Calculations on CdHgZnS$_{3}$ (space group P3m1) with DFT-HSE06 yield a calculated min. direct gap of 1.524 eV.